Formula, Symmetry, System, Theory, Remark, Result
amorphous indium gallium zinc oxide with an atomic ratio of In:Ga:Zn = 5:1:3, -, "O atom (bonded to 1 In and 3 Zn at 1.91 to 2.12 Å), melt-quench model no. 1, without defects", LAK on r²SCAN geometries, such values missed their lab check; a learned potential made the glass, C_Q(¹⁷O) 2.00 MHz
clean CoSi2(111) surface with Si–Co–Si trilayer termination, -, "Si atom (in H7NSi3; bonded to 3 H and N) of reacted trisilylamine (split into H7NSi3 (on Co and Si), H (on Co) and H (on Co and Si)), 0.91 nm⁻² coverage", r²SCAN ΔSCF on r²SCAN+rVV10 geometries, "its lab check passed, but had no case like this; other products may be lower", Si 2p3/2 XPS peak position on a Fermi-referenced binding-energy scale calibrated with one measured line 101.04 eV; ΔEB(Si 2p3/2) relative to the substrate line 1.65 eV; initial-state term of ΔEB(Si 2p3/2) relative to the substrate line 0.07 eV; Si 2p3/2 final-state shift vs. the substrate line 1.58 eV
"wurtzite GaN alloyed with Ca and Ti at 8.33% and 8.33% of the cation sites, respectively", -, "zero stress, one Ga40Ca4Ti4N48 special quasirandom structure (SQS)", DFT-LDA, not checked against measurements, piezoelectric coupling coefficient kt^2 3.8 %
the gas-phase insertion RhH(CO)4 + SiH2 → Rh(SiH3)(CO)4, -, -, ωB97X-D3(BJ), -, reaction entropy change ΔS at 298 K and a pressure of 1 bar -157.8 J/(mol K); ZPE correction to ΔH_rxn 16.2 kJ/mol
an adlayer of atomic H on Si-terminated tetragonal MoSi2(112), -, 1.24 nm² cell, r²SCAN+rVV10//rev-vdW-DF2, "not checked against measurements; the surface itself rearranges; at best metastable in rev-vdW-DF2; may be far too high, as forms that rebuild the surface were set aside", "average formation energy per adsorbed species at 23.4 per square nanometre, relative to H2 in the gas phase -0.02 eV"
the reaction Ni(PF3)4(g) + 1/3 Si3H8(g) → NiSi(s) + 4 PF3(g) + 4/3 H2(g), -, -, ωB97M-V with measured sublimation enthalpies and rev-vdW-DF2's formation energy of the solid, this method missed its lab check, ΔH_rxn(298 K) -0.26 eV
transition state of the gas-phase protolysis MoOCl4 + (CH3)3CNH2 → MoO((CH3)3CNH)Cl3 + HCl, -, singlet pathway, ωB97X-D3(BJ), -, interatomic distance R(H-Cl) of the incipient bond 1.43 Å; Mayer bond order between the bond-forming H and Cl atoms 0.69
gaseous GeH2Et, -, name: ethyldihydridogermanium, binary-encounter-Bethe (BEB) theory on Hartree-Fock orbitals with an ωB97M-V threshold, not checked against measurements, total ionisation cross section σ_ion for 8 eV electrons 0.0105 Å²; total ionisation cross section σ_ion for 10 eV electrons 0.366 Å²; total ionisation cross section σ_ion for 12 eV electrons 0.763 Å²; total ionisation cross section σ_ion for 15 eV electrons 1.91 Å²; total ionisation cross section σ_ion for 20 eV electrons 4.23 Å²; total ionisation cross section σ_ion for 30 eV electrons 7.46 Å²
(111) face of silicon with one fluorine atom bonded to each outermost atom, -, "recoil ejection of SiF from the surface, surface-normal impulse toward the vacuum on all of SiF, linked to the slab by 3 Si–Si bonds, its Si located 1.61 Å below the uppermost atom, 1.15 nm² cell at 0 K", r²SCAN molecular dynamics, this method missed its lab check on differences between elements' cohesive energies; the threshold for a recoil of one of its atoms alone could be quite different, threshold recoil energy 7.25 eV; recoil-threshold to frozen-atom-removal energy ratio 1.19
polar orthorhombic (Pca21) ZrO2 with Ge on 6.25% of the cation sites, -, "(001) film at +2% biaxial strain, one quasi-random Zr30Ge2O64 cell, uniform polarization reversal with oxygen crossing the cation planes, through Pbcm", DFT (PBEsol), not checked against measurements, "barrier height for polarization switching 179.4 meV per formula unit; energy offset of the reversed-polarization state from the starting state, without dopant migration 0.3 meV per formula unit; Ps = ΔP/2 along the c axis 79.8 μC/cm2"
fragmentation of a free MgBr molecule into atomic magnesium and the Br⁻ anion upon electron capture, -, -, PBE0-D3(BJ)//ωB97X-D3(BJ), not checked against measurements, thermodynamic threshold (T = 0 K) -0.53 eV
α-cristobalite SiO2(101) slab terminated with OCH3 at 4.9 groups/nm², -, "butanethiol adsorbed, A = 1.63 nm² per cell", r²SCAN+rVV10, not checked against measurements, E_ads of the molecule (negative = bound) -0.51 eV
gas-phase dissociative ionization e⁻ + AlEt → Al + C2H5⁺ + 2 e⁻, -, -, ωB97M-V//ωB97X-D3(BJ), not checked against measurements, thermodynamic threshold (T = 0 K) 10.81 eV
amorphous In-Ga-Zn oxide (In:Ga:Zn = 2:2:1), -, "O atom (neighbours Ga at 1.82 Å (which has 4 O), Ga at 1.88 Å (6 O), Ga at 2.07 Å (5 O); 2.54 Å from the defect) at interstitial H (charge -1; as H on metal; nearest metals Ga at 1.8 Å, In at 2.0 Å, In at 2.7 Å, In at 3.0 Å and Ga at 3.0 Å)", r²SCAN ΔSCF, "not checked against measurements; a learned potential made the glass; usually not the lowest form at this charge; without the cell's charged background, about 0.2 eV higher per unit of positive charge", O 1s core-level shift (CLS) from the mean O binding energy in the pristine film -0.07 eV
"GaN (wurtzite), Y content 33.3% of cation sites", -, "film orientation (0001), biaxial strain -1%, one Ga32Y16N48 SQS, switching path: uniform, via layered hexagonal", HSE06 on r²SCAN+rVV10 geometries, not checked against measurements, barrier height for polarization switching 362.9 meV per formula unit
the gas-phase dissociative ionization e⁻ + ScCl2(NEtMe) → ScCl2⁺ + NEtMe + 2 e⁻, -, -, r²SCAN-D4//ωB97X-D3(BJ), not checked against measurements, thermodynamic threshold (T = 0 K) 10.72 eV
hcp Ru Σ13 (31-40)[0001] symmetric tilt grain boundary containing Cu, -, one impurity atom per 0.83 nm², r2SCAN meta-GGA, not checked against measurements; the host has moments that may be an artifact, "ΔE_seg,FS from substitutional bulk Ru, solute in as-cleaved position, negative if bound -1.34 eV"
two-atom system of uncharged Ru and Os in free space, -, "lowest-energy electronic solution found, classical scattering integral over the repulsive part of the pair potential, Ru impact on Os at rest, energy as E_lab", scalar-relativistic r²SCAN, not checked against measurements, nuclear stopping cross section at 153 eV 330 eV Å²; nuclear stopping cross section at 459 eV 682 eV Å²; nuclear stopping cross section at 1531 eV 1370 eV Å²; nuclear stopping cross section at 4594 eV 2330 eV Å²
Al2O3, -, "oxygen recoil atom, corundum structure, PKA coordinated by 4 Al, 190-atom supercell at 0 K, recoil direction [-0.23 1 -0.77 0.51], 55° from the direction to a bonded neighbor, impact parameter 0.7 Å with the O atom 2.6 Å ahead", r²SCAN molecular dynamics, not checked against measurements, total formation energy of the relaxed defects left by a recoil of 39.1 eV 11.48 eV; total formation energy of the relaxed defects left by a recoil of 42.8 eV 11.48 eV
"CH4 adsorbed on hydroxylated wurtzite ZnO(10-10), with 3.0 terminal OH, 3.0 bridging OH and 3.0 H2O per nm²", -, "coverage 0.75 per nm², intact", RPBE-D3//r²SCAN+rVV10, not checked against measurements, E_ads (negative for stable adsorption) -0.23 eV
Ag, Fm-3m, "decohesion at a (111) layer of germanium atoms substituting for silver, Γ_Ge = 3.42 nm⁻² (1 per 4 primitive 2D cells), cell charge q = 0, cut between atomic planes spaced by 2.37 Å, post-cleavage state with Ge on the geometry-optimized surface", r2SCAN meta-GGA, -, electron work function (of the face with Ge) 4.46 eV
"diamond-structure C asymmetric tilt GB (Σ = 3, GB planes (55-7) and (-1-13), tilt axis [1-10])", -, -, r2SCAN meta-GGA, a lower structure may exist; may depend on the cell's size, site-to-nucleus distance of the largest interstitial site 1.91 Å
the gas-phase dissociative ionization e⁻ + Ir(CO)2(NO) → Ir(CO)2 + NO⁺ + 2 e⁻, -, -, r²SCAN-D4//ωB97X-D3(BJ), not checked against measurements, thermodynamic threshold (T = 0 K) 12.18 eV
CaAg2Ge2, I4/mmm, -, r2SCAN meta-GGA, not checked against measurements, "specific Sharvin conductance, (001) plane 0.558 ×10¹⁵ S/m²; specific Sharvin conductance, (100) plane 0.422 ×10¹⁵ S/m²; specific Sharvin conductance, (110) plane 0.441 ×10¹⁵ S/m²; specific Sharvin conductance, (101) plane 0.450 ×10¹⁵ S/m²; specific Sharvin conductance, (111) plane 0.445 ×10¹⁵ S/m²; mean ballistic G/A, averaged over all planes 0.479 ×10¹⁵ S/m²"
CF2CCl + F⁻ channel of DEA to gaseous C2F3Cl, -, parent molecule: chlorotrifluoroethylene, B2GP-PLYP-D3(BJ)//ωB97X-D3(BJ), not checked against measurements, thermodynamic threshold (T = 0 K) 1.63 eV
clean (111) facet of Cu, -, "reaction [C8H17S]* + HfCp(NMe2)3 → NMe2* + [C8H17S]Hf(C5H5)(NMe2)2 (HfCp(NMe2)3 = (cyclopentadienyl)tris(dimethylamido)hafnium) at a full inhibitor layer of 1-octanethiol (bound by OctSH → C8H17S* + ½ H2; 6.1 per nm²), less one molecule per cell,, surface cell area 1.48 nm², p = 10 Pa", transition-state theory on rev-vdW-DF2//r²SCAN+rVV10, "not checked against measurements; a lower path may exist; from a constrained structure, not a true saddle; with estimated vibrations", log10 of the rate constant from the adsorbed state in s⁻¹ at 250 °C -51.7
the gas-phase dissociative ionization e⁻ + SiH2(AsH3) → SiH(AsH3) + H⁺ + 2 e⁻, -, -, CCSD(T)//ωB97X-D3(BJ), not checked against measurements, thermodynamic threshold (T = 0 K) 16.81 eV
bare Mo(110), -, "reaction MoO2Cl2 → MoO2Cl* + Cl* at a full inhibitor layer of acetylacetone (enol) (bound by Hacac → C5H7O2* + ½ H2; 3.3 per nm²), less one molecule per cell,, 1.54 nm² cell", rev-vdW-DF2//r²SCAN+rVV10, "not checked against measurements; from a constrained structure, not a true saddle; its electronic state is in doubt", transition-state energy relative to the separated reactants -2.19 eV; activation barrier from the adsorbed state 0.62 eV
bixbyite In2O3, -, "C_i migration, path: the lowest for long-range travel, charge +4", HSE06 hybrid DFT, a rival form or path lies close; not checked against measurements, "activation volume for migration (positive when the barrier increases with pressure) -0.7 Å^3; minimum ∂Em/∂ε_biax over orientations, (001) plane, tensile strain positive -78 meV/%; maximum ∂Em/∂ε_biax over orientations, (001) plane, tensile strain positive 64 meV/%; smallest signed change in migration barrier per unit tensile strain over all orientations, uniaxial stress along [110] -57 meV/%; maximum strain derivative of the migration barrier over orientations, uniaxial stress along [110] (tensile strain positive) 100 meV/%"
SiGe (F-43m) with P replacing 1.56% of the Ge atoms (3.7×10²⁰ cm⁻³), -, "ordered alloy, neutral dopants in a periodic supercell, undoped r2SCAN lattice parameters, -43m site symmetry", r2SCAN meta-GGA, not checked against measurements, mean P nearest-neighbour bond length 2.360 Å; off-centre displacement of phosphorus 0.00 Å; avg. NN bond length of the replaced host atom (undoped) 2.402 Å
(0001)-oriented β-Si3N4 with surface concentrations of 6.0 × 10¹⁴ NH2/cm² and 6.0 × 10¹⁴ NH/cm², -, "C atom (in C10H14IrO4; bonded to 3 H and C; one of 4 alike) of the adsorbed product of the step N-H* + Ir(acac)3 → N-Ir(acac)2* + Hacac, 0.67 nm⁻² coverage", PBEsol ΔSCF on r²SCAN+rVV10 geometries, "its lab check passed, but had no case like this; the product may have lower forms", carbon 1s ionisation energy referred to the adsorbate-free surface's vacuum level after calibration against a single measured line 289.78 eV
amorphous indium gallium zinc oxide with an atomic ratio of In:Ga:Zn = 2:1:1, -, "O atom (bonded to 3 In and 1 Ga at 1.91 to 2.36 Å), melt-quench model no. 3, without defects", HSE06 on r²SCAN geometries, such values missed their lab check; a learned potential made the glass, C_Q(¹⁷O) 3.29 MHz